MACE-MPA-0 (machine-learned potential) gives Pb2HfTiO6 in Pmm2 an average volume per atom of 14.0 Å^3/atom.